Simulation summary

When an F atom (bonded to N; one of 3 alike) of intact adsorbed NF3 on bare (110)-oriented molybdenum surface (coverage 0.89 per nm²) is calculated with PBEsol ΔSCF on r2SCAN+rVV10 geometries (remark: its lab check passed, but had no case like this; at best metastable, as a reacted form is lower), the core-level F 1s binding energy (from the Fermi level, calibrated to one measured line) is 685.99 eV.
We ran HSE06 ΔSCF on r2SCAN+rVV10 geometries on a surface F atom (bonded to Si, and to Hf of the adsorbate; level with the adsorbate-free surface's top heavy atom) beside intact adsorbed HfCl4 on α-cristobalite SiO2(101) with 4.9 F per nm² (coverage 0.61 per nm²) (remark: its lab check passed, but had no case like this) and found that its core-level F 1s binding energy (from the vacuum level of the adsorbate-free surface, calibrated to one measured line) is 693.66 eV.